compound  symmetry  functional  result
C2LuNb  R-3m  DFT-r2SCAN  magnetization M 0.00 Bohr magnetons per atom
AgAlSiTe4  I-4  DD-RSH-CAM with spin-orbit coupling  calculated Eg 1.79 eV